| Formula | System | Functional | dNN(Sn–C) at q = +1 [Å] | Displacement of Sn from the lattice site in charge state +1 [Å] |
|---|---|---|---|---|
| cubic diamond (carbon) | substitutional Sn | DD-RSH-CAM | 1.87 | 0.01 |